Calculated properties

* bare TiN(100) versus amorphous SiO<sub>2</sub> with 4.1 OH per nm², initial uptake of tricarbonyl(trimethylenemethane)ruthenium after the inhibitor benzotriazole (100 Pa; a full layer wherever it stays), precursor pressure at the surface 10 Pa: transition-state theory on r²SCAN+rVV10 (no better than guessing on published processes) (remark: this method missed its lab check on sticking probabilities; first steps on ideal surfaces, not a film's selectivity; one patch of a glass that a learned potential made; the reference surface relaxed to a lower form; the slab has a lower form; this approach missed its lab check on selectivity; uptake on SiO2 is rough; uptake on TiN(100) is rough) log10 of the uptake rate on TiN(100) over that on SiO<sub>2</sub> at 150 °C -65.8, log10 of the uptake rate on TiN(100) over that on SiO<sub>2</sub> at 250 °C -51.3, log10 of the uptake rate on TiN(100) over that on SiO<sub>2</sub> at 350 °C -43.1